Calculated properties

* SnN2I2 [No. 12]: r2SCAN+rVV10 hole mass (along a) 1.1 m_e, hole mass (along b) 1.2 m_e, hole mass (along c) 33 m_e
* K2NaH2IO6·4H2O [No. 2]: r2SCAN+rVV10 electrons per atom (filled shells, K 3p) 6.0, band centre from the valence band top (filled shells, K 3p) -11.35 eV, electrons per atom (filled shells, H 1s) 0.4, band centre from the valence band top (filled shells, H 1s) -6.50 eV, electrons per atom (filled shells, I 5p) 1.5, band centre from the valence band top (filled shells, I 5p) -5.79 eV
* SrBeAsH [No. 156]: r2SCAN volume 16.3 Å³/atom
* V2Al5Ge5 [No. 63]: r2SCAN (remark: metallic, and in good metals electrons carry most of the heat) bulk over shear modulus 1.46, longitudinal sound speed 6.30 km/s, transverse sound speed 3.77 km/s, mean sound speed 4.17 km/s, Debye temperature 489 K, minimum lattice thermal conductivity 1.2 W/(m K)